Calculated properties

1. orthorhombic TlHBr [Immm]: GGA-PBEsol lowest optical phonon frequency at Γ (imaginary shown as negative) 18.69 1/cm, ε∞ (isotropic average) 4.055, isotropically averaged refractive index n(λ → ∞) 2.014
2. tetragonal CuSiP2 [I-42d], in the CuGeP2 lattice: PET-MAD-S 1.6 (machine-learned potential) lowest optical phonon frequency at Γ (imaginary shown as negative) 118.9 1/cm
3. cubic intermetallic BaSrSn [F-43m]: AM05 lowest optical phonon frequency at Γ (imaginary shown as negative) 98.24 1/cm
4. TiWGe [P4/nmm]: PET-OMAD-S (machine-learned potential) lowest optical phonon frequency at Γ (imaginary shown as negative) 73.63 1/cm